a free-standing (010) film of 6 cation layers cut from polar orthorhombic (Pca21) ZrO2, polar axis c, 2×1 cell, bare, doped with 2 La for Zr and 1 O vacancy per 54 Å² cell, dopants in the outermost cation layer by r2SCAN+rVV10 (remark: not checked against measurements; includes a lasting rearrangement of the host) -> La dissolution energy from hexagonal-phase La2O3, with monoclinic ZrO2 as by-product -0.610 eV per La, Δ(E_vac,near − E_vac,far) on doping (faces near to and far from the dopants) -2.05 eV
free-standing HfO2 slab (parent phase: antipolar orthorhombic Pbca, orientation: (001), cation layers: 6), bare slab with 2 La replacing Hf in the second cation layer and 1 oxygen vacancy per 52 Å² in-plane cell, indices in the 10.0 × 5.2 × 5.0 Å basis by r2SCAN on r2SCAN+rVV10 geometries (remark: not checked against measurements; includes a lasting rearrangement of the host) -> La dissolution energy from hexagonal-phase La2O3, with monoclinic HfO2 as by-product 0.151 eV per La, Δ(E_vac,near − E_vac,far) on doping (faces near to and far from the dopants) -0.51 eV
isolated slab with 6 metal-atom layers built from bulk ferroelectric Pca21 Hf0.5Zr0.5O2 in the (001) orientation, polar axis c, Hf and Zr in alternate planes, 1×2 cell, with 2 × (OH⁻ added on the positive face and H⁺ added on the negative face), doped with 1 La for Hf and 1 F for O per 53 Å² cell, dopants in the outermost cation layer at the polarization's negative face by PBEsol on r2SCAN+rVV10 geometries (remark: not checked against measurements) -> La doping energy relative to hexagonal La2O3 and HF as reactants and monoclinic HfO2 and H2O as products -2.584 eV per La
isolated TiO2(101) slab of 6 cation layers cleaved from bulk anatase (I41/amd), (2×1) slab cell, clean, 1 La-for-Ti and 1 F-for-O substitutions per 39 Å² surface unit cell, dopants at the slab centre by one-shot HSE06 on r2SCAN+rVV10 orbitals and geometries (remark: not checked against measurements) -> solution energy (taking up hexagonal La2O3 and HF and giving off rutile TiO2 and H2O) 0.915 eV per La